Formula, Space group, Case, Functional, Remark, Result
NbNiGe, "Pnma, no. 62", "(100) facet, thickness t = 12.5 Å", r2SCAN, -, average nearest-neighbor distance ⟨d_NN⟩ 2.437 Å; film thickness t from the outermost nuclear positions 12.22 Å; smallest interatomic separation 2.281 Å
Ti₄Ru₅Ge, "P4/mmm, no. 123", "(101) facet, thickness t = 11.9 Å", r2SCAN, -, average nearest-neighbor distance ⟨d_NN⟩ 2.527 Å; film thickness t from the outermost nuclear positions 11.20 Å; smallest interatomic separation 2.415 Å
Nb₃Rh, "Fm3̄m, no. 225", "(110) facet, thickness t = 9.0 Å", r2SCAN, -, average nearest-neighbor distance ⟨d_NN⟩ 2.702 Å; film thickness t from the outermost nuclear positions 6.810 Å; smallest interatomic separation 2.658 Å
Mg₂Pd₄AuBi, "R3̄m, no. 166", "(112̄0) facet, thickness t = 11.3 Å", r2SCAN, -, average nearest-neighbor distance ⟨d_NN⟩ 2.701 Å; film thickness t from the outermost nuclear positions 10.06 Å; smallest interatomic separation 2.631 Å
MgIn₂Ga₂, "P4/mbm, no. 127", "(100) facet, thickness t = 7.2 Å", r2SCAN, -, average nearest-neighbor distance ⟨d_NN⟩ 2.802 Å; film thickness t from the outermost nuclear positions 5.919 Å; smallest interatomic separation 2.673 Å
Zn₃STe₂, "Imm2, no. 44", "(010) facet, thickness t = 12.4 Å", HSE06, -, average nearest-neighbor distance ⟨d_NN⟩ 2.443 Å; film thickness t from the outermost nuclear positions 10.80 Å; smallest interatomic separation 2.307 Å
VFeGa, I4mm, "(110) surface, 14.1 Å film", r2SCAN, -, average nearest-neighbor distance ⟨d_NN⟩ 2.376 Å; film thickness t from the outermost nuclear positions 12.65 Å; smallest interatomic separation 2.262 Å
ThIrBi, "F4̄3m, no. 216", "(110) facet, thickness t = 9.6 Å", r2SCAN, -, average nearest-neighbor distance ⟨d_NN⟩ 2.785 Å; film thickness t from the outermost nuclear positions 7.644 Å; smallest interatomic separation 2.649 Å
Zr₂Ga, "P6₃/mmc, no. 194", "(112̄0) facet, thickness t = 9.6 Å", r2SCAN, -, average nearest-neighbor distance ⟨d_NN⟩ 2.837 Å; film thickness t from the outermost nuclear positions 7.306 Å; smallest interatomic separation 2.770 Å
Hf₂ZrC₂N, "P3m1, no. 156", "(112̄0) facet, thickness t = 6.5 Å", r2SCAN, -, average nearest-neighbor distance ⟨d_NN⟩ 2.135 Å; film thickness t from the outermost nuclear positions 4.781 Å; smallest interatomic separation 2.095 Å
ZrO₂, "C2/m, no. 12", "(010) facet, thickness t = 7.4 Å", HSE06, -, average nearest-neighbor distance ⟨d_NN⟩ 1.986 Å; film thickness t from the outermost nuclear positions 6.045 Å; smallest interatomic separation 1.934 Å
Al2BP2As, P3m1, "(11-20) surface, 9.2 Å film", r2SCAN, -, average nearest-neighbor distance ⟨d_NN⟩ 2.160 Å; film thickness t from the outermost nuclear positions 8.103 Å; smallest interatomic separation 1.907 Å
YNiSiN, -, "(100)-oriented film, ~7 Å thick, indexed on the ordered crystal's axes, outermost Ni replaced by Cu", PBEsol, -, average nearest-neighbor distance ⟨d_NN⟩ 2.010 Å; thickness d from the bottommost to the topmost atom 5.748 Å; minimum distance d_min from a substitution site to any atom in the rest of the slab 2.265 Å
TaMoSi, "P6̄2m, no. 189", "(101̄0) facet, thickness t = 11.9 Å", r2SCAN, -, average nearest-neighbor distance ⟨d_NN⟩ 2.547 Å; film thickness t from the outermost nuclear positions 10.30 Å; smallest interatomic separation 2.424 Å
Sr₂Ta₂O₇, "C2/m, no. 12", "(110) facet, thickness t = 11.2 Å", HSE06, -, average nearest-neighbor distance ⟨d_NN⟩ 1.956 Å; film thickness t from the outermost nuclear positions 10.01 Å; smallest interatomic separation 1.817 Å
SrMgZn2, R-3m, "(11-20) surface, 6.9 Å film", PBEsol, -, average nearest-neighbor distance ⟨d_NN⟩ 2.815 Å; film thickness t from the outermost nuclear positions 4.837 Å; smallest interatomic separation 2.645 Å
Mg₄In₃, "P6₃/m, no. 176", "(0001) facet, thickness t = 10.6 Å", r2SCAN, -, average nearest-neighbor distance ⟨d_NN⟩ 3.050 Å; film thickness t from the outermost nuclear positions 7.929 Å; smallest interatomic separation 3.028 Å
InP, -, "(100)-oriented film, ca. 14 Å thick, outermost phosphorus exchanged for arsenic", PBEsol, -, average nearest-neighbor distance ⟨d_NN⟩ 2.537 Å; thickness d from the bottommost to the topmost atom 12.55 Å; minimum distance d_min from a substitution site to any atom in the rest of the slab 2.550 Å
ordered Hg₀.₂₅Zn₀.₇₅S₀.₂₅Te₀.₇₅, "Amm2, no. 38", "(010) facet, thickness t = 17.0 Å", HSE06, -, average nearest-neighbor distance ⟨d_NN⟩ 2.522 Å; film thickness t from the outermost nuclear positions 17.51 Å; smallest interatomic separation 2.339 Å
CaSn2, -, "(10-10) film, about 12 Å thick, with Ge for the outermost Sn", PBEsol, -, average nearest-neighbor distance ⟨d_NN⟩ 2.879 Å; thickness d from the bottommost to the topmost atom 10.57 Å; minimum distance d_min from a substitution site to any atom in the rest of the slab 2.588 Å
Co₂Pd₃Ni₄, "C2/m, no. 12", "(001) facet, thickness t = 22.0 Å", PBEsol, -, average nearest-neighbor distance ⟨d_NN⟩ 2.452 Å; film thickness t from the outermost nuclear positions 20.46 Å; smallest interatomic separation 2.336 Å
Ta4WMo, -, "(110) film, about 9 Å thick, with Ti for the outermost W", PBEsol, -, average nearest-neighbor distance ⟨d_NN⟩ 2.698 Å; thickness d from the bottommost to the topmost atom 6.830 Å; minimum distance d_min from a substitution site to any atom in the rest of the slab 2.772 Å
MnAu₈Cu₂, -, "(110)-oriented film, ~8 Å thick, indexed on the ordered crystal's axes, outermost Au replaced by Hg", PBEsol, -, average nearest-neighbor distance ⟨d_NN⟩ 2.661 Å; thickness d from the bottommost to the topmost atom 7.548 Å; minimum distance d_min from a substitution site to any atom in the rest of the slab 2.804 Å
Hg2Zn3Te5, I-4m2, "(100) surface, 6.6 Å film", PBEsol, -, average nearest-neighbor distance ⟨d_NN⟩ 2.654 Å; film thickness t from the outermost nuclear positions 4.993 Å; smallest interatomic separation 2.589 Å
FeCo5Zn2, I4/mmm, "(100) surface, 5.9 Å film", PBEsol, -, average nearest-neighbor distance ⟨d_NN⟩ 2.369 Å; film thickness t from the outermost nuclear positions 4.314 Å; smallest interatomic separation 2.321 Å
Ca₂Ni₃CuSi₂, "P3m1, no. 156", "(112̄0) facet, thickness t = 4.0 Å", r2SCAN, -, average nearest-neighbor distance ⟨d_NN⟩ 2.364 Å; film thickness t from the outermost nuclear positions 2.222 Å; smallest interatomic separation 2.183 Å
WTi₂SiC₄, "P3m1, no. 156", "(112̄0) facet, thickness t = 6.5 Å", r2SCAN, -, average nearest-neighbor distance ⟨d_NN⟩ 1.921 Å; film thickness t from the outermost nuclear positions 4.989 Å; smallest interatomic separation 1.788 Å
Mn2Ta2O7, C2/m, "(110) surface, 10.5 Å film", HSE06, not the ground state, average nearest-neighbor distance ⟨d_NN⟩ 1.922 Å; film thickness t from the outermost nuclear positions 9.414 Å; smallest interatomic separation 1.839 Å
Mg₆Pt₂Ag, "P3̄m1, no. 164", "(101̄0) facet, thickness t = 15.9 Å", r2SCAN, -, average nearest-neighbor distance ⟨d_NN⟩ 2.683 Å; film thickness t from the outermost nuclear positions 15.50 Å; smallest interatomic separation 2.563 Å
Pt₂AuAg₈, "C2/m, no. 12", "(001) facet, thickness t = 12.2 Å", r2SCAN, -, average nearest-neighbor distance ⟨d_NN⟩ 2.782 Å; film thickness t from the outermost nuclear positions 11.70 Å; smallest interatomic separation 2.720 Å
Au₄InSnSb₂, "I4/mmm, no. 139", "(100) facet, thickness t = 14.1 Å", r2SCAN, -, average nearest-neighbor distance ⟨d_NN⟩ 2.801 Å; film thickness t from the outermost nuclear positions 11.52 Å; smallest interatomic separation 2.737 Å
HfAuN, -, "(010)-oriented film, ~10 Å thick, indexed on the ordered crystal's axes, outermost Au replaced by Cu", PBEsol, -, average nearest-neighbor distance ⟨d_NN⟩ 2.217 Å; thickness d from the bottommost to the topmost atom 8.039 Å; minimum distance d_min from a substitution site to any atom in the rest of the slab 2.497 Å